Computed values

Task: estimate the GGA-PBEsol result for the hexagonal Sr3IrN3(0001) surface (P63/m, hexagonal) (13.1 Å thick film).
Answer: work function 2.89 eV

Q: What does LDA give for the hexagonal MnCoGe(10-10) surface (P63/mmc, hexagonal) (13.9 Å thick film)?
A: The work function is 4.89 eV.

Task: estimate the r2SCAN+SOC result for the (100) surface of Ti2VSi2Ge (Cmmm) (10.6 Å film).
Answer: work function 4.07 eV

Q: What does HSE03 give for the (11-20) surface of NaCrSe2 (R3m) (5.6 Å film)?
A: The work function is 4.57 eV.

Q: What does r²SCAN give for the (110) surface of Nb5Mn4Ru (P4/mmm) (6.5 Å film) (remark: doubtful)?
A: The work function is 4.33 eV.

Task: estimate the GGA-PBEsol result for the tetragonal Ni5Ga4Al(110) surface (P4/mmm, tetragonal) (8.2 Å thick film).
Answer: work function 4.83 eV

Task: estimate the vdW-DF-cx result for the L21 ScPd2Al(110) surface (6.7 Å thick film).
Answer: work function 3.80 eV

Task: estimate the GGA-PBEsol result for the hexagonal Mg3La(0001) surface (P63/mmc, hexagonal) (5.2 Å thick film).
Answer: work function 3.38 eV

Q: What does r²SCAN give for the hexagonal SmPdP(11-20) surface (P63/mmc, hexagonal) (4.1 Å thick film)?
A: The work function is 3.79 eV.

Task: estimate the PBEsol+SOC result for the tetragonal CeIr2Sn2(100) surface (P4/nmm, tetragonal) (6.6 Å thick film) (remark: doubtful).
Answer: work function 3.82 eV

Task: estimate the optPBE-vdW result for the (001) surface of AuCu3In (Imma) (19.1 Å film).
Answer: work function 4.50 eV

Task: estimate the SCAN+rVV10 result for a film, in (0001) orientation, of Ca3Mg4Y2 (roughly 10 angstroms thick, using the ordered phase's crystallographic axes).
Answer: work function 2.68 eV